Simulation summary

compound  symmetry  case  theory  remark  result
monoclinic W4S3Te5  Pm  -1% strain applied along the [010] axis  r2SCAN+D3(BJ)  -  lattice parameter a 6.016 angstrom; b 3.324 angstrom; cell parameter along the c axis 14.34 angstrom; crystal density 8.543 g/cc; avg. NN distance r_NN 2.573 angstrom; minimum first-shell distance around W 2.392 angstrom
CuPt-ordered InGaAs2  -  +4.5% biaxial strain in (0001), no Poisson relaxation  PBEsol  -  frequency of the lowest Γ-point optical mode (negative values denote imaginary frequencies) 50.66 1/cm
Pt3NiGe2Si2  Pm  -  r2SCAN  -  DOS near E_F (about ±0.2 eV) 0.251 states/eV per atom
monoclinic InGa2Al3N6  Cm  (010) biaxial strain, ε = +1.2%  PBE+D3  doubtful  m_h* (harmonic average over directions) 0.641 m₀
LaLuF6  P2/m  on the lattice of YLuF6  PBEsol  doubtful  avg. NN distance r_NN 2.196 angstrom
2H-aluminum monophosphide  -  +2% biaxial strain in (0001), no Poisson relaxation  PBE  without LO-TO splitting  top zone-centre optical mode 410 1/cm
Mo2S2SeTe  P3m1  -  PBE+D3(BJ)  -  ΔH_f -0.71 eV/atom
trigonal V2WMoS8  P3m1  -  LDA  -  magnetic moment per atom 0.00 μB per atom
orthorhombic GeWO5  Pmma  +1.5% strain applied along the [100] axis  PBE  -  mean atomic volume 11.2 Å^3/atom
tetragonal Ca2AuGaO4  P4/mmm  -  RPBE  -  DOS near E_F (about ±0.2 eV) 0.143 states/eV per atom
rhombohedral CdZnTe2  R3m  -  r2SCAN  -  ΔH_f -0.54 eV/atom
rhombohedral InGa2AlSe6  R3  -  PBE  -  mean atomic volume 23.1 Å^3/atom